Computed values

We ran LAK on r2SCAN geometries on a Ga atom (bonded to 4 O; 3.87 Å from the defect) at interstitial H (charge -1; as H on metal; nearest metals Zn at 1.5 Å, Zn at 2.0 Å, Zn at 2.7 Å, Zn at 2.8 Å and Zn at 3.0 Å) in amorphous Ga-Zn-O with Ga:Zn = 1:5 (remark: such values missed their lab check; a learned potential made the glass; usually not the lowest form at this charge; the sign means little, as η is near 1) and found that its ⁷¹Ga NMR quadrupolar coupling parameter C_Q is 13.5 MHz.